Computed values

Crystal	Symmetry	Theory	Remark	Result
As₄CaCd₅	P3̄m1	BLYP	-	V/N 25.6 A^3/atom
FeHf₂NiO₆	R3	PBEsol	-	V/N 11.2 A^3/atom
Pt6CoSi7	P4/mmm	PBEsol	-	electronic density of states near the Fermi level (within about 0.4 eV) 0.431 states/eV per atom
BaO₅PbZr	C2/c	MACE-MPA-0 (machine-learned potential)	without LO-TO splitting	top zone-centre optical mode 697 cm^-1